First-principles data

formula, case, theory, remark, ¹¹⁵In nuclear quadrupole coupling constant (C_Q) [MHz]
amorphous InGaZnO4 (cooled at 270 K/ps), "In atom (bonded to 5 O; 3.43 Å from the defect) at interstitial H (charge +1; as a hydroxyl; nearest metals In at 2.7 Å, Zn at 2.8 Å, In at 2.8 Å, In at 3.1 Å and In at 3.1 Å)", HSE06 on r²SCAN geometries, "such values missed their lab check, which had only other elements; a learned potential made the glass; includes a lasting rearrangement of the glass", 334